First-principles data

According to DFT-r2SCAN, La₂Pd₆GeB (R-3m) has an electrons per atom (filled shells, La 5d) of 1.9, a band centre from the Fermi level (filled shells, La 5d) of -2.83 eV, an electrons per atom (filled shells, La 4f) of 0.2, a band centre from the Fermi level (filled shells, La 4f) of -2.52 eV, an electrons per atom (filled shells, Pd 4d) of 9.2 and a band centre from the Fermi level (filled shells, Pd 4d) of -3.42 eV.
According to r2SCAN+rVV10, NaAgCl₄ (P2₁/c) has a hole density of states mass of 4.0 m_e, an effective density of valence states at 300 K of 2e+20 per cm³ and a distance to the next valence band of 0.00 eV.
According to DFT-r2SCAN, Sc₂MgRh₂ (Immm) has a mean Bader basin volume (Sc) of 11.7 Å³, a mean Bader basin volume (Mg) of 6.5 Å³ and a mean Bader basin volume (Rh) of 30.3 Å³.
At the DFT-r2SCAN level, Y₂Ni₃GaSi₄ (P-4m2) shows a bulk modulus of 138 GPa.
At the DFT-HSE06 level, (H₃O)BePO₄ (Pna2₁) shows a theoretical band gap of 7.51 eV.
According to DFT-r2SCAN, ZnSbF₅ (P2₁/c) has a mean electron effective mass of 0.84 m_e.
At the DFT-r2SCAN level, PuZn₂P₂ (P-3m1) shows a field gradient Vzz (Zn) of 0.09 ×10²¹ V/m², a field gradient's asymmetry (Zn) of 0.00, a quadrupole coupling size (Zn) of 0.267 MHz, a highest NQR line (Zn) of 0.080 MHz, a field gradient Vzz (P) of -0.90 ×10²¹ V/m² and a field gradient's asymmetry (P) of 0.00.
According to r2SCAN+rVV10 shifted to the HSE06 gap, PdTiSe2 (C2/m) has a refractive index at 589 nm (at 26° from c) of 3.73, a refractive index at 589 nm (along b) of 3.39 and a refractive index at 589 nm (at 21° from a) of 3.47.
According to DFT-r2SCAN, La₂ZnSi₃ (Fmmm) has an interband ε2 (0.5 eV) of 60, an interband ε2 (0.75 eV) of 45, an interband ε2 (1 eV) of 33, an interband ε2 (1.25 eV) of 28, an interband ε2 (1.5 eV) of 26 and an interband ε2 (2 eV) of 13.
According to DFT-r2SCAN, AuGe₁₃Si₁₇P (Pm) has a mean Bader basin volume (Au) of 28.1 Å³, a mean Bader basin volume (Ge) of 22.6 Å³, a mean Bader basin volume (Si) of 19.4 Å³ and a mean Bader basin volume (P) of 24.2 Å³.
At the DFT-r2SCAN level, Ra₃CaAm₂O₉ (P-3m1) shows a distance to the next valence band of its spin of 0.09 eV.
According to DFT-r2SCAN, Cs₂TlCa₂F₇ (I4/mmm) has an energy above hull of 36 meV/atom, a cohesive energy of 4.54 eV/atom, a density of 4.79 g/cm³ and a formation energy with spin-orbit coupling of -3.378 eV/atom.
At the DFT-r2SCAN level, PdTi₄S₈ (C2/m) shows an interband ε2 (0.5 eV) of 24, an interband ε2 (0.75 eV) of 25, an interband ε2 (1 eV) of 22, an interband ε2 (1.25 eV) of 14, an interband ε2 (1.5 eV) of 11 and an interband ε2 (2 eV) of 11.
At the DFT-r2SCAN level, RhTaO₄ (I4₁md) shows an electron mass (in the ab plane) of 3.4 m_e and an electron mass (along c) of 1.4 m_e.
According to DFT-r2SCAN, Sc₂MgRh (P4/mmm) has a quadrupole coupling size (Mg) of 2.32 MHz, a highest NQR line (Mg) of 0.695 MHz, a field gradient Vzz (Rh) of -1.83 ×10²¹ V/m² and a field gradient's asymmetry (Rh) of 0.00.
According to DFT-r2SCAN, NiSbAs (P2/m) has a mean interband ε2 from 800 to 2500 nm of 29.